Al2GaInO6 [P-3m1], on the lattice of Sc2InGaO6 / LDA / reciprocal of the direction-averaged inverse hole effective mass 1.429 m_0
O5TaV [P2/m], at 15 GPa / PBEsol / reciprocal of the direction-averaged inverse hole effective mass 2.051 m_0
CdTe2Zn [P-4m2] / MS2 / reciprocal of the direction-averaged inverse hole effective mass 0.203 m_0
Al2AsGa2P3 [Pm], +1.6% uniaxial strain along [100], other dimensions held / PBEsol / reciprocal of the direction-averaged inverse hole effective mass 0.285 m_0 / E_strained − E_unstrained 2.707 meV per atom / stress along the uniaxial loading direction (positive for tension) 2.679 GPa